Calculated properties

When a neutral Al interstitial in Sc9HfAl2 (P4/mmm) (24-atom cell) is calculated with r2SCAN, the max. displacement of host atoms is 0.913 Å.
When neutral interstitial O (O_i) in cubic Cu6BiO8 (Fm-3m, #225) (30-atom cell) is calculated with r2SCAN, the max. displacement of host atoms is 0.540 Å.
When a neutral interstitial H atom (H_i) in orthorhombic BaScCuTe3 (Cmcm, #63) (36-atom cell) is calculated with r2SCAN, the max. displacement of host atoms is 0.327 Å.
We ran r2SCAN on a neutral Mn monovacancy (V_Mn) in tetragonal MnIr3Al2 (P4/mmm, #123) (24-atom cell) and found that its max. displacement of host atoms is 0.091 Å.
When a neutral interstitial Li atom (Li_i) in monoclinic Hf4S3Se4Te (Pm, #6) (24-atom cell) is calculated with r2SCAN+D3(BJ), the max. displacement of host atoms is 0.116 Å.
We ran r2SCAN on neutral interstitial As (As_i) in trigonal Ga9NAs8 (P31m, #157) (36-atom cell) and found that its max. displacement of host atoms is 0.994 Å.
When neutral interstitial Ni (Ni_i) in triclinic Y3NiAl3 (P-1, #2) (28-atom cell) is calculated with r2SCAN, the max. displacement of host atoms is 0.488 Å.
When a neutral interstitial B atom (B_i) in monoclinic Sc3InHf2N6 (Pm, #6) (24-atom cell) is calculated with r2SCAN, the max. displacement of host atoms is 0.757 Å.
We ran r2SCAN on neutral interstitial P (P_i) in orthorhombic Ga4PAsSb2 (Amm2, #38) (32-atom cell) and found that its max. displacement of host atoms is 1.223 Å.
We ran PBEsol on a neutral H interstitial in Ba2CuTeO6 (I4/mmm) (30-atom cell) and found that its max. displacement of host atoms is 0.363 Å.
When neutral interstitial Pt (Pt_i) in hexagonal Pt2BiSb (P-6m2, #187) (32-atom cell) is calculated with r2SCAN, the max. displacement of host atoms is 0.143 Å.
When a neutral C interstitial in HfMn4Ga (F-43m) (24-atom cell) is calculated with r2SCAN (remark: doubtful), the max. displacement of host atoms is 0.489 Å.
We ran r2SCAN on a neutral C interstitial in La2Pd5P2 (P4/mmm) (36-atom cell) and found that its max. displacement of host atoms is 0.497 Å.
When neutral antisite La on the Y sublattice (La_Y) in tetragonal LaYBC2 (I4mm, #107) (25-atom cell) is calculated with r2SCAN, the max. displacement of host atoms is 0.111 Å.
When a neutral interstitial N atom (N_i) in tetragonal ZrTiSi (P4/nmm, #129) (24-atom cell) is calculated with r2SCAN, the max. displacement of host atoms is 0.052 Å.
When a neutral interstitial C atom (C_i) in hexagonal AgCu6In (P-6m2, #187) (24-atom cell) is calculated with r2SCAN, the max. displacement of host atoms is 0.322 Å.
When a neutral Ca interstitial in SrCaAuAl (Amm2) (24-atom cell) is calculated with r2SCAN, the max. displacement of host atoms is 1.672 Å.
We ran r2SCAN on a neutral Te interstitial in ScTe (P4/nmm) (32-atom cell) and found that its max. displacement of host atoms is 0.831 Å.
We ran r2SCAN on a neutral interstitial Li atom (Li_i) in orthorhombic K2PdO2 (Cmc21, #36) (30-atom cell) and found that its max. displacement of host atoms is 0.487 Å.
When a neutral interstitial O atom (O_i) in tetragonal LaCoGeN (P4/nmm, #129) (32-atom cell) is calculated with r2SCAN, the max. displacement of host atoms is 0.380 Å.
When a neutral interstitial O atom (O_i) in tetragonal UPS (P4/nmm, #129) (24-atom cell) is calculated with PBEsol, the max. displacement of host atoms is 0.507 Å.
We ran r2SCAN on neutral interstitial N (N_i) in cubic Ti3HfCN3 (Pm-3m, #221) (32-atom cell) and found that its max. displacement of host atoms is 0.212 Å.
We ran r2SCAN on neutral interstitial Rh (Rh_i) in trigonal La6RhSn2 (P31m, #157) (27-atom cell) and found that its max. displacement of host atoms is 1.376 Å.
When a neutral interstitial O atom (O_i) in tetragonal EuFe4Al8 (I4/mmm, #139) (26-atom cell) is calculated with PBEsol, the max. displacement of host atoms is 0.340 Å.
When a neutral Hf monovacancy (V_Hf) (site 1 of 2) in tetragonal Hf3ZrO8 (I-42m, #121) (24-atom cell) is calculated with r2SCAN, the max. displacement of host atoms is 0.232 Å.
When neutral interstitial In (In_i) in tetragonal InCuFe2Se4 (I-42m, #121) (32-atom cell) is calculated with r2SCAN, the max. displacement of host atoms is 3.121 Å.
When a neutral interstitial Cu atom (Cu_i) in rhombohedral La6ZrO12 (R-3, #148) (38-atom cell) is calculated with r2SCAN, the max. displacement of host atoms is 0.831 Å.
We ran r2SCAN on a neutral Cl monovacancy (V_Cl) in tetragonal Sr2CoO2Cl2 (I4/mmm, #139) (35-atom cell) (remark: doubtful: the run may have ended in a false, metastable or unconverged electronic or spin state) and found that its max. displacement of host atoms is 0.150 Å.
When a neutral interstitial N atom (N_i) in tetragonal NbAu2Zn3 (P4/mmm, #123) (24-atom cell) is calculated with r2SCAN, the max. displacement of host atoms is 0.152 Å.
We ran r2SCAN on a neutral interstitial N atom (N_i) in tetragonal Ca2ScPd4Ge3 (P-4m2, #115) (30-atom cell) and found that its max. displacement of host atoms is 1.165 Å.
When a neutral interstitial O atom (O_i) in trigonal Hf2Pt2S3Se5 (P3m1, #156) (48-atom cell) is calculated with r2SCAN+D3(BJ), the max. displacement of host atoms is 1.270 Å.
We ran r2SCAN on neutral interstitial S (S_i) in rhombohedral SrLaAsS (R3m, #160) (28-atom cell) and found that its max. displacement of host atoms is 0.260 Å.